DFT results

At the r²SCAN+rVV10 level, the orthorhombic Ba2ZnSb2(010)/orthorhombic LiC(011) interface shows a work of separation of 0.455 J/m², a shortest distance across of 2.93 Å and an interface dipole of 0.463 eV.

According to r²SCAN+rVV10, the trigonal MgAl2C2(0001)/cubic ZnGa2O4(111) interface has a work of separation of 2.23 J/m², a shortest distance across of 1.90 Å and an interface dipole of 0.905 eV.

At the r²SCAN+rVV10 level, the orthorhombic Si2N2O(110)/trirutile Bi2MgO6(101) interface, fit 2 shows a work of separation of 3.40 J/m², a shortest distance across of 1.45 Å and an interface dipole of -0.757 eV.

According to r²SCAN+rVV10, the α-Ta(110)/hexagonal Mg(0001) interface has a work of separation of 2.75 J/m², a shortest distance across of 2.95 Å and a contact potential of 1.02 eV.

At the HSE06 + SOC level, a Si0.125Ge0.875/GaP0.625Sb0.375 heterostructure on a (110) Ge substrate shows a hole barrier from the first layer into the second of 0.237 eV and a theoretical first layer's gap of 0.767 eV.

According to r²SCAN+rVV10, double-layer CoTe2 (remark: this method failed a lab check: work of separation) has a work of separation of 0.773 J/m².

At the r²SCAN+rVV10 with HSE06 band edges level, 1L-ZrS3/1L-WTeSe (remark: this method failed a lab check: barrier for holes) shows a hole barrier from the lower sheet into the upper of 1.18 eV.

At the r²SCAN+rVV10 level, the Cr(110)/Nb2C(01−12) interface shows a work of separation of 3.70 J/m², a work of adhesion (at most twice the metal's surface energy) of 3.70 J/m², a contact angle of 79.5 degrees and a spacing of 1.95 Å.

According to r²SCAN+rVV10 with HSE06 band edges, the vacancy-ordered double perovskite Cs2ZrCl6(110)/cubic BaSnO3(110) heterojunction has a valence offset (film less substrate) of -0.880 eV and a conduction offset (film less substrate) of 1.46 eV.

At the HSE06 + SOC level, Zn0.5Cd0.5Se/MgS0.3125Se0.6875 on InP(001) shows an electron barrier from the first layer into the second of 0.984 eV, a hole barrier from the first layer into the second of 0.918 eV, a theoretical first layer's gap of 1.75 eV and a theoretical second layer's gap of 3.65 eV.

At the r²SCAN+rVV10 level, C2/c Ta6S(10-1) on P4/nmm Ba2OTe(001) (remark: this method failed a lab check: work of separation) shows a work of separation of 0.909 J/m².

According to r²SCAN with HSE06 band edges, Ru on CdTe(110) (remark: this method failed a lab check: a barrier's change between two contacts on one III–V crystal; this method failed a lab check: a barrier's change between two nitrides or other such compounds on Si or Ge) has an electron barrier of -0.0255 eV and a hole barrier of 1.27 eV.

At the r²SCAN+rVV10 level, the Nb(110)/baddeleyite-structured HfO2(001) interface (remark: this method failed a lab check: a work of adhesion's change between two substrates) shows a work of separation of 2.32 J/m², a work of adhesion (at most twice the metal's surface energy) of 2.32 J/m² and a contact angle of 93.7 degrees.

At the a dielectric-dependent hybrid + SOC level, a CaZrO3/Ca0.5Pb0.5SnO3 heterostructure on a (001) SrTiO3 substrate (remark: this method failed a lab check: barrier for electrons) shows an electron barrier from the first layer into the second of -1.55 eV.

According to r²SCAN+rVV10, W(110) on SiO2(0001) (quartz structure) has a spacing of 3.26 Å.

According to r2SCAN meta-GGA, the Fe5SiB2 (001) surface (space group I4/mcm) has a work function of 4.69 eV.